Task: estimate the DD-RSH-CAM result for O vacancy in Ba2MgSi2O7 (P-421m) (site 4e at 0.36 0.86 0.75) (remark: further charges may be stable).
Answer: E(0/+1) - E_VBM 4.81 eV and E_CBM - E(0/+1) 3.73 eV

Q: What does r²SCAN+rVV10 give for PuSnBr5 (P-1, no. 2)?
A: The atomisation energy per atom is 3.50 eV atom⁻¹ and the volumetric mass density is 5.54 g/cc.